DFT results

WC run on CsCl-type TiFe finished: electronic density of states near the Fermi level (within about 0.2 eV) = 0.288 states/eV per atom, ⟨v_F⟩ = 4.788 10⁵ m/s
PBEsol+U run on tetragonal Al₂CaSrO₆ (P4/mmm, no. 123), constrained to the SrCaFe₂O₆ lattice finished: electronic density of states near the Fermi level (within about 0.2 eV) = 0.642 states/eV per atom
DFT-PBE run on tetragonal SnAs₂S₂Te₂ (I4̄m2, no. 119) finished: electronic density of states near the Fermi level (within about 0.2 eV) = 0.603 states/eV per atom
DFT-PBE run on hexagonal CuRu (P6̄m2, no. 187), constrained to the CoCu lattice finished: electronic density of states near the Fermi level (within about 0.2 eV) = 1.035 states/eV per atom, ⟨v_F⟩ = 4.353 10⁵ m/s